First-principles data

The reaction [C2H3O2]* + HfCp(NMe2)3 → NMe2* + [C2H3O2]Hf(C5H5)(NMe2)2 (HfCp(NMe2)3 = (cyclopentadienyl)tris(dimethylamido)hafnium) at a full inhibitor layer of acetic acid (bound by AcOH + NH2* → C2H3O2* + NH3; 4.3 per nm²), less one molecule per cell, on amorphous Si₃N₄ with 4.3×10¹⁴ cm⁻² NH₂ and 4.3×10¹⁴ cm⁻² NH (1.16 nm² cell) was studied in r²SCAN+rVV10 (remark: not checked against measurements; from a constrained structure, not a true saddle; its edge-sharing tetrahedra may be unusually reactive; one patch of a glass that a learned potential made; the slab has a lower form), where its transition-state energy (relative to the separated reactants) equals 0.72 eV and its activation barrier (from the adsorbed state) equals 1.65 eV.